| compound | symmetry | functional | formation energy from the elements [eV/atom] |
|---|---|---|---|
| Cu<sub>2</sub>Au<sub>2</sub>Ba<sub>3</sub>As<sub>4</sub> | P-3m1 | MACE-MPA-0 (machine-learned potential) | -0.67 |
| Ni<sub>2</sub>La<sub>2</sub>O<sub>3</sub>N | Fmmm | DFT-PBEsol | -1.86 |
| Al<sub>4</sub>GaAs<sub>2</sub>P<sub>3</sub> | I-4m2 | DFT-r2SCAN | -0.66 |
| Mo2Ga2C | P63/mmc | r2SCAN+rVV10+SOC | -0.17 |
| Sb<sub>4</sub>Te<sub>4</sub>SeS | P2/m | rVV10 | -0.20 |
| CdPt<sub>4</sub> | R-3m | r2SCAN+D3(BJ)-ATM | -0.08 |
| RuMnHf<sub>2</sub> | Fm-3m | DFT-PBEsol | -0.43 |
| Bi<sub>2</sub>In<sub>2</sub>Se<sub>5</sub> | P-3m1 | SCAN+rVV10 | -0.39 |